First-principles data

When the reaction Rh(Me-amd)(CO)2* → Rh(CH3NC(CH3)NCH2)(CO)2* + H* on Rh(111) precovered with 10.2 H per nm² (1.57 nm² cell, Me-amd: N,N'-dimethylacetamidinate) is calculated with harmonic transition-state theory on optB88-vdW//rev-vdW-DF2 (remark: the same calculation in rev-vdW-DF2 missed its lab check on clean surfaces' barriers; a ligand is bound by another atom than usual; may be too fast, as any rise to the separated fragments isn't counted), the log10 of the forward rate constant in s⁻¹ (200 °C) is 7.8, the log10 of the forward rate constant in s⁻¹ (300 °C) is 9.0 and the log10 of the forward rate constant in s⁻¹ (400 °C) is 9.8.

We ran harmonic transition-state theory on rev-vdW-DF2 on the reaction Ir(acac)(CO)* → Ir(CO)* + acac* on Ir(100) (acac: acetylacetonate) (remark: this method missed its lab check on barriers; the saddle is mainly another motion than the bond's breaking) and found that its log10 of the forward rate constant in s⁻¹ (200 °C) is 6.1, its log10 of the forward rate constant in s⁻¹ (300 °C) is 7.4, its log10 of the forward rate constant in s⁻¹ (400 °C) is 8.3 and its log10 of the backward rate constant in s⁻¹ (300 °C, per site at unit coverages) is 6.8.